Sn3CGe2 in I-4m2 (+3% uniaxial strain along [110]) was studied in PBEsol, where its lattice parameter a equals 4.090 Å, its cell parameter along the c axis equals 17.24 Å, its crystallographic density D$_x$ equals 5.915 g/cm^3, its mean NN distance equals 2.460 Å, its minimum distance from Ge to its nearest neighbors equals 2.592 Å and its d$_{max}$ from Ge to its first coordination shell equals 2.600 Å.
Within PBE, ordered InGa$_{0.5}$Al$_{0.5}$Se$_3$ in R3 (+2% axial strain in the [0001] direction) is found to have a lattice parameter a of 6.719 Å, a cell parameter along the c axis of 18.72 Å, a crystallographic density D$_x$ of 5.447 g/cm^3, a mean NN distance of 2.617 Å, a minimum distance from In to its nearest neighbors of 2.709 Å and a d$_{max}$ from In to its first coordination shell of 2.945 Å.
Within PBE+D3(BJ), CuSnO2 in P4mm (+4.5% uniaxial strain along [001]) is found to have a lattice parameter a of 3.840 Å, a crystallographic density D$_x$ of 5.687 g/cm^3, a mean NN distance of 2.030 Å, a minimum distance from Cu to its nearest neighbors of 1.955 Å, a d$_{max}$ from Cu to its first coordination shell of 1.955 Å and an average strain perpendicular to the loading direction of -0.485 %.
B20 nickel monosilicide was studied in PBEsol, where its lattice parameter a equals 4.477 Å, its crystallographic density D$_x$ equals 6.425 g/cm^3 and its mean NN distance equals 2.347 Å. Experiment gives NiSi (orthorhombic, Pnma) a density of 5.92 g/cm³ (theoretical density).
ordered Cd$_{0.8}$Zn$_{0.2}$Te in Cm (-1% (001) biaxial strain) was studied in PBEsol, where its lattice parameter a equals 14.82 Å, its cell length b equals 4.465 Å, its cell parameter along the c axis equals 11.10 Å, its crystallographic density D$_x$ equals 5.936 g/cm^3, its mean NN distance equals 2.723 Å and its minimum distance from Zn to its nearest neighbors equals 2.620 Å.
KNaGeAs$_2$ in Ima2 (-1% (001) biaxial strain) was studied in PBE, where its lattice parameter a equals 6.584 Å, its cell length b equals 6.732 Å, its cell parameter along the c axis equals 13.04 Å, its crystallographic density D$_x$ equals 3.270 g/cm^3, its mean NN distance equals 2.786 Å and its minimum distance from As to its nearest neighbors equals 2.479 Å.
Within PBE, Sr$_2$TiPbO$_6$ in P4/mmm is found to have a lattice parameter a of 4.125 Å, a cell parameter along the c axis of 8.200 Å, a crystallographic density D$_x$ of 6.263 g/cm^3 and a mean NN distance of 2.162 Å.
Ni$_3$Fe in R-3m (-1.5% (0001) biaxial strain) was studied in PBEsol, where its lattice parameter a equals 2.421 Å, its cell parameter along the c axis equals 24.38 Å, its crystallographic density D$_x$ equals 9.337 g/cm^3, its mean NN distance equals 2.421 Å, its minimum distance from Fe to its nearest neighbors equals 2.421 Å and its d$_{max}$ from Fe to its first coordination shell equals 2.464 Å.
Within PBE, ordered Mg$_{0.5}$Zn$_{0.5}$O in Pmn2$_1$ (+3% axial strain in the [010] direction) is found to have a lattice parameter a of 3.271 Å, a cell length b of 5.721 Å, a cell parameter along the c axis of 5.517 Å, a crystallographic density D$_x$ of 3.914 g/cm^3, a mean NN distance of 1.973 Å and a minimum distance from O to its nearest neighbors of 1.972 Å.
Within PBE, WMo6C7 in Cm is found to have a lattice parameter a of 7.590 Å, a cell length b of 2.917 Å, a cell parameter along the c axis of 13.21 Å, a crystallographic density D$_x$ of 9.587 g/cm^3, a mean NN distance of 2.198 Å and a conventional-cell β of 91.78 deg.
Ti$_{12}$BCSi$_4$ in P-62m was studied in PBE, where its lattice parameter a equals 6.758 Å, its cell parameter along the c axis equals 6.579 Å, its crystallographic density D$_x$ equals 4.528 g/cm^3, its mean NN distance equals 2.479 Å, its minimum distance from Si to its nearest neighbors equals 2.637 Å and its d$_{max}$ from Si to its first coordination shell equals 2.646 Å.
Ti3CuAl2 in P2/m (-1% biaxial strain in the (001) plane) was studied in PBE, where its lattice parameter a equals 4.779 Å, its cell length b equals 2.832 Å, its cell parameter along the c axis equals 6.831 Å, its crystallographic density D$_x$ equals 4.690 g/cm^3, its mean NN distance equals 2.728 Å and its minimum distance from Ti to its nearest neighbors equals 2.744 Å.